According to r2SCAN + spin-orbit coupling, CsAg2BiS3 (space group #14) has a valence-band spin splitting Δv of 0.00 meV, a spin-splitting coefficient αVB of 0.00 eV Å, a spin-splitting energy ΔE (CB) of 0.00 meV and a spin-splitting parameter α of the conduction band of 0.00 eV Å. At the r2SCAN + spin-orbit coupling level, Bi4PdO7 (space group C2/m) shows a valence-band spin splitting Δv of 0.00 meV, a spin-splitting coefficient αVB of 0.00 eV Å, a spin-splitting energy ΔE (CB) of 0.00 meV and a spin-splitting parameter α of the conduction band of 0.00 eV Å. At the r2SCAN + spin-orbit coupling level, CsVO2(SO4) (space group #57) shows a valence-band spin splitting Δv of 0.00 meV, a spin-splitting coefficient αVB of 0.00 eV Å, a spin-splitting energy ΔE (CB) of 0.00 meV and a spin-splitting parameter α of the conduction band of 0.00 eV Å. At the r2SCAN + spin-orbit coupling level, Bi4(Te2O10)(IO3)2Cl2 (space group Cc) shows a valence-band spin splitting Δv of 1 meV and a spin-splitting energy ΔE (CB) of 130 meV. According to r2SCAN + spin-orbit coupling, butter of arsenic (space group #19) has a valence-band spin splitting Δv of 3 meV and a spin-splitting energy ΔE (CB) of 12 meV. According to r2SCAN + spin-orbit coupling, LaAgI4 (space group C2/m) has a valence-band spin splitting Δv of 0.00 meV, a spin-splitting coefficient αVB of 0.00 eV Å, a spin-splitting energy ΔE (CB) of 0.00 meV and a spin-splitting parameter α of the conduction band of 0.00 eV Å. At the r2SCAN + spin-orbit coupling level, C28H32O4S2 (space group #2) shows a valence-band spin splitting Δv of 0.00 meV, a spin-splitting coefficient αVB of 0.00 eV Å, a spin-splitting energy ΔE (CB) of 0.00 meV and a spin-splitting parameter α of the conduction band of 0.00 eV Å. According to r2SCAN + spin-orbit coupling, RbKTl2O2 (space group #8) has a valence-band spin splitting Δv of 1 meV and a spin-splitting energy ΔE (CB) of 5 meV. At the r2SCAN + spin-orbit coupling level, AgBiIn4S8 (space group #160) shows a valence-band spin splitting Δv of 16 meV, a spin-splitting energy ΔE (CB) of 0.00 meV and a spin-splitting parameter α of the conduction band of 0.06 eV Å. According to r2SCAN + spin-orbit coupling, TlScIn2Br6 (space group #148) has a valence-band spin splitting Δv of 0.00 meV, a spin-splitting coefficient αVB of 0.00 eV Å, a spin-splitting energy ΔE (CB) of 0.00 meV and a spin-splitting parameter α of the conduction band of 0.00 eV Å. According to r2SCAN + spin-orbit coupling, CdHfBr6 (space group #163) has a valence-band spin splitting Δv of 0.00 meV, a spin-splitting coefficient αVB of 0.00 eV Å, a spin-splitting energy ΔE (CB) of 0.00 meV and a spin-splitting parameter α of the conduction band of 0.00 eV Å. According to r2SCAN + spin-orbit coupling, Al3BC3 (space group #185) has a valence-band spin splitting Δv of 0.00 meV and a spin-splitting energy ΔE (CB) of 0.00 meV. At the r2SCAN + spin-orbit coupling level, barium trisulfide (space group #113) shows a valence-band spin splitting Δv of 0.00 meV and a spin-splitting energy ΔE (CB) of 0.00 meV. At the r2SCAN + spin-orbit coupling level, CaIn2F8 (space group #12) shows a valence-band spin splitting Δv of 0.00 meV, a spin-splitting coefficient αVB of 0.00 eV Å, a spin-splitting energy ΔE (CB) of 0.00 meV and a spin-splitting parameter α of the conduction band of 0.00 eV Å. According to r2SCAN + spin-orbit coupling, calcium disulphide (space group #140) has a valence-band spin splitting Δv of 0.00 meV, a spin-splitting coefficient αVB of 0.00 eV Å, a spin-splitting energy ΔE (CB) of 0.00 meV and a spin-splitting parameter α of the conduction band of 0.00 eV Å. According to r2SCAN + spin-orbit coupling, Ag5(AsO4)F2 (space group Amm2) has a valence-band spin splitting Δv of 0.00 meV and a spin-splitting energy ΔE (CB) of 0.00 meV.